With DFT (r2SCAN), we obtain for the (110) surface of tetragonal NaSrP in #129 a surface energy γ of 0.60 J m-2.